We ran HSE06 on Nb4CoIr3 [I4/mmm] and found that its bulk modulus is 270 GPa.
When CdGaAsS [R3m] is calculated with PBEsol, the bulk modulus is 66 GPa.
When Ti6GaO [R-3] is calculated with MACE-MPA-0 (machine-learned potential), the bulk modulus is 130 GPa.
When Ta2CrIr [P4/mmm] is calculated with PBEsol, the bulk modulus is 264 GPa.
When Ga₄AlBP₆ [P3m1] is calculated with PET-MAD-S 1.6 (machine-learned potential), the bulk modulus is 88 GPa.
We ran r2SCAN on HfZr₃C [Pm3̄m] and found that its bulk modulus is 134 GPa.
When Ta₄NbMoC₃ [P3m1] is calculated with PBEsol, the bulk modulus is 267 GPa.
When CsInCl₂ [C2/c] is calculated with PET-OMat-S (machine-learned potential) (remark: doubtful: it relaxed to a cell whose proportions differ from the given one's by over 8%), the bulk modulus is 8 GPa.